Computed values

PBEsol gives AlInO3 (space group Cm, No. 8) (remark: doubtful: it includes the strain energy of another functional's geometry) a formation energy per atom of -2.22 eV per atom.